Calculated properties

| compound | symmetry | functional | lowest zone-center optical phonon frequency (negative if imaginary) [cm-1] |
|---|---|---|---|
| tetragonal Lu2TiNbGe2 | P-4m2 | HSE06 | 87.71 |